Al2InGa3As6 (space group P31m)
functional: r2SCAN
softest optical mode frequency at q = 0 (negative if unstable): 59.24 cm-1

LiFe2CuO6 (space group R32)
functional: MACE-MPA-0 (machine-learned potential)
remark: not the ground state
softest optical mode frequency at q = 0 (negative if unstable): -224.0 cm-1

cubic InN, +3% uniaxial strain along [110]
functional: PBEsol
softest optical mode frequency at q = 0 (negative if unstable): 431.9 cm-1

zinc-blende FeN (space group F-43m), +1.2% biaxial strain in the (001) plane
functional: PBE
softest optical mode frequency at q = 0 (negative if unstable): 615.9 cm-1

ordered Ga0.5Al0.5As0.5Sb0.5 (space group R3m)
functional: PET-OMat-S (machine-learned potential)
softest optical mode frequency at q = 0 (negative if unstable): 38.19 cm-1

Pd2RuCoGe2 (space group P-6m2)
functional: SevenNet-l3i5 (machine-learned potential)
softest optical mode frequency at q = 0 (negative if unstable): 77.58 cm-1

joegoldsteinite (MnCr2S4)
functional: MACE-MPA-0 (machine-learned potential)
remark: not the ground state
softest optical mode frequency at q = 0 (negative if unstable): 84.42 cm-1

NbMoN2 (space group P63/mmc)
functional: MACE-MPA-0 (machine-learned potential)
softest optical mode frequency at q = 0 (negative if unstable): 108.9 cm-1